KAuC2 in P4/mmm | HSE06 | calculated widest DOS gap near the Fermi level E_F 2.662 eV | calculated occupied-unoccupied gap 2.662 eV
WMoS3Se, In substituting for W in a sheet, substituted fraction x = 1/6 | HSE06 (remark: doubtful) | calculated widest DOS gap near the Fermi level E_F 0.813 eV
Hf2ZrS3Se3 in P31m, neutral interstitial Cu atom, 27-atom supercell | HSE06+D3(BJ) | calculated widest DOS gap near the Fermi level E_F 1.267 eV | calculated occupied-unoccupied gap 0.000 eV
ordered Si0.5Ge0.375Sn0.125 in Pmm2 | HSE06@PBE | calculated widest DOS gap near the Fermi level E_F 0.880 eV | calculated occupied-unoccupied gap 0.880 eV
Ga5AlP6 in Pmm2, N substituting for P (site 1 of 4), 1 in 12 | PBE0-1/3 | calculated widest DOS gap near the Fermi level E_F 2.637 eV | calculated occupied-unoccupied gap 2.637 eV
Rb3NbSe3Te in R3m | GW (G0W0 from r²SCAN) | calculated widest DOS gap near the Fermi level E_F 3.377 eV | calculated occupied-unoccupied gap 3.377 eV
YAlO2S in P4mm, Ca substituting for Y, 12.5% Ca substitution | HSE06 | calculated widest DOS gap near the Fermi level E_F 4.623 eV | calculated occupied-unoccupied gap 0.000 eV
rhombohedral barium bismuthate | evGW0@r²SCAN | calculated widest DOS gap near the Fermi level E_F 0.857 eV | calculated occupied-unoccupied gap 0.857 eV
Ca2NiWO6 in P21/c, Pt substituting for Ni, 1 in 4 | DD-r²SCANH | calculated widest DOS gap near the Fermi level E_F 2.054 eV | calculated occupied-unoccupied gap 2.054 eV | total spin moment per cell 6 Bohr magnetons | largest on-site spin moment 1.762 Bohr magnetons
ScIn6GaN8 in Pm, neutral N self-interstitial, 32-atom supercell | HSE12s | calculated widest DOS gap near the Fermi level E_F 0.967 eV | calculated occupied-unoccupied gap 0.967 eV | total spin moment per cell 1 Bohr magnetons | largest on-site spin moment 0.324 Bohr magnetons
ordered Cd0.25Hg0.75Te in P-4m2, neutral Te-site vacancy (next to 2 Cd and 2 Hg), 32-atom supercell | GW (G0W0 from r²SCAN) | calculated widest DOS gap near the Fermi level E_F 0.734 eV | calculated occupied-unoccupied gap 0.734 eV
K2AuMnBr6 in P-1, Cs substituting for K, 1 in 6 | Hartree-Fock | calculated widest DOS gap near the Fermi level E_F 5.475 eV | calculated occupied-unoccupied gap 5.475 eV
Cu2PtC6N8H6 in P-3m1, Zn substituting for Cu, substituted fraction x = 1/6 | HSE06+D3(BJ) | calculated widest DOS gap near the Fermi level E_F 2.617 eV | total spin moment per cell 1 Bohr magnetons | largest on-site spin moment 0.139 Bohr magnetons
Ga4B3As7 in Cm, Pb substituting for Ga (site 3 of 4), 1 in 12 | HSE06 | calculated widest DOS gap near the Fermi level E_F 0.661 eV | calculated occupied-unoccupied gap 0.000 eV
MgCoCuO4 in Imma, neutral O-site vacancy (3-fold site), 28-atom supercell | HISS | calculated widest DOS gap near the Fermi level E_F 1.586 eV | calculated occupied-unoccupied gap 1.586 eV | total spin moment per cell 10 Bohr magnetons | largest on-site spin moment 1.759 Bohr magnetons
AlB4P3As2 in R3m | TASK | calculated widest DOS gap near the Fermi level E_F 0.718 eV | calculated occupied-unoccupied gap 0.718 eV
Zn6AgTi7O21 in R3, far configuration | r²SCANh | calculated widest DOS gap near the Fermi level E_F 2.233 eV | calculated occupied-unoccupied gap 1.104 eV | total spin moment per cell 2 Bohr magnetons | largest on-site spin moment 0.762 Bohr magnetons
ordered In0.375Ga0.625Sb in Pmm2 | B1WC (remark: doubtful: differences from other cells or methods may come from unequal k-meshes, smearings or other settings) | calculated widest DOS gap near the Fermi level E_F 0.560 eV | calculated occupied-unoccupied gap 0.560 eV
Sn6SiO8 in F-43m | HSE12 | calculated widest DOS gap near the Fermi level E_F 2.482 eV | calculated occupied-unoccupied gap 2.482 eV
Li2BiSbTe4 in P2/m, Sn substituting for Sb, substituted fraction x = 1/4 | HSE06 | calculated widest DOS gap near the Fermi level E_F 1.104 eV | calculated occupied-unoccupied gap 0.000 eV
orthorhombic cadmium stannate | HSE06 | calculated widest DOS gap near the Fermi level E_F 2.053 eV | calculated occupied-unoccupied gap 2.053 eV
K3CuC4N4 in R3c, neutral N on the C site (3-fold site), 24-atom supercell | RS-DDH (remark: doubtful) | calculated widest DOS gap near the Fermi level E_F 4.313 eV
Cd3Hg3S5Se in P1 | HSE06 | calculated widest DOS gap near the Fermi level E_F 1.066 eV | calculated occupied-unoccupied gap 1.066 eV
Co4B6O13 in I-43m, N substituting for O (4-fold site), substituted fraction x = 1/26 | HSE06 (remark: not the ground state) | calculated widest DOS gap near the Fermi level E_F 2.486 eV | calculated occupied-unoccupied gap 1.297 eV | total spin moment per cell 23 Bohr magnetons | largest on-site spin moment 2.701 Bohr magnetons
zirconium molybdate in C2/m, W substituting for Mo, substituted fraction x = 1/8 | DD-RSH-CAM (remark: doubtful: the cells may differ in a second way, such as a distortion that only some of them made, so their differences needn't come from the stated change) | calculated widest DOS gap near the Fermi level E_F 5.846 eV | calculated occupied-unoccupied gap 5.846 eV
LuScB2O6 in R-3, neutral O-site vacancy, 40-atom supercell | r²SCAN0 | calculated widest DOS gap near the Fermi level E_F 4.854 eV | calculated occupied-unoccupied gap 4.854 eV
MgZnMo2N4 in P-3m1, O substituting for N (next to 3 Mg and 3 Mo), substituted fraction x = 1/16 | HSE06 | calculated widest DOS gap near the Fermi level E_F 1.049 eV | calculated occupied-unoccupied gap 0.000 eV
Ba3NiO4 in R-3c | r²SCAN+rVV10 | calculated widest DOS gap near the Fermi level E_F 1.163 eV | calculated occupied-unoccupied gap 1.163 eV
CdAs2 in P41212 | HSE06 | calculated widest DOS gap near the Fermi level E_F 1.503 eV | calculated occupied-unoccupied gap 1.503 eV; vs expt.: CdAs2 (tetragonal, I4122): band gap = 1.0 eV
orthorhombic calcium titanate in Pnma, Zn substituting for Ca, substituted fraction x = 1/8 | HSE06 | calculated widest DOS gap near the Fermi level E_F 4.199 eV | calculated occupied-unoccupied gap 4.199 eV; vs expt.: undoped CaTiO3 (perovskite, Pnma): band gap = 3.5 eV (approximate)
6H-SiC in P63mc, Ge substituting for C (site 3 of 3), 1 in 24 | r²SCAN+D3(BJ) | calculated widest DOS gap near the Fermi level E_F 0.515 eV | calculated occupied-unoccupied gap 0.515 eV; vs expt.: undoped SiC (α (mainly 6H), P63mc): band gap = 2.86 eV (298 K)
RhGaSe3, Zn substituting for Ga in a sheet, substituted fraction x = 1/4 | LDA | calculated widest DOS gap near the Fermi level E_F 0.664 eV | calculated occupied-unoccupied gap 0.000 eV